Within hybrid DFT (HSE06), Pt2B [P4/mmm] is found to have a calculated band gap of 0.0 eV.
trigonal ordered Sc0.5Ga0.5N [#156] was studied in DFT-PBEsol, where its calculated band gap equals 2.2 eV.
Within rSCAN, cubic Ti6IrPd [#200] is found to have a calculated band gap of 0.0 eV.
HfTi4N5 [Immm] (+1% uniaxial strain along [010]) was studied in LAK, where its calculated band gap equals 0.0 eV.